Computed values

Sc₃InGaN₅ in No. 160, neutral Sc-site vacancy (site 2 of 3), 40-atom cell, chemical potentials of the pure elements | hybrid DFT (HSE06) (remark: doubtful: it includes the strain energy of another functional's geometry) | E_form 11.63 eV
ordered Sc₀.₅In₀.₅N in No. 156 | DFT (PBEsol) (remark: without LO-TO splitting) | highest Γ-point phonon frequency 619 1/cm
SrH₄O₂I₂ in No. 12, neutral interstitial O, 27-atom cell, chemical potentials of the pure elements | DFT (PBEsol) | E_form 0.35 eV
TaPd₂Cu in No. 139, (100)-oriented surface, 7.7 Å thick film | r2SCAN+SOC | calculated band gap 0.00 eV
Zr₄RuAlC₂ in No. 187, C-site Ge, site fraction 1/8 | DFT (r2SCAN) | substitution energy 2.99 eV
Sc5FeZn4 in P4/mmm | DFT (PBEsol) | softest optical mode frequency at q = 0 (negative if unstable) 62.14 1/cm
Pd₂AlS₃ in No. 8 | WC | average DOS within approximately ±0.4 eV of the Fermi level 0.326 states/eV per atom
CaMnF₆ in No. 12, (010)-oriented surface, 11.4 Å thick film | hybrid DFT (HSE06) | γ_surf 0.56 J/m^2